First-principles data

4H-SiC, Cu at the Si position, ground-state structure at each charge state q by HSE06 (remark: not checked against measurements) -> P_min (q = 0), lowest principal value of the elastic dipole tensor P_ij (P > 0 for expansion) 5.0 eV, median of the three elastic dipole tensor eigenvalues for the defect with charge 0 (positive when the crystal tends to expand) 5.0 eV, P_1 in the 0 charge state (elastic dipole principal values ordered P_1 ≥ P_2 ≥ P_3, positive for dilatation of the crystal) 5.1 eV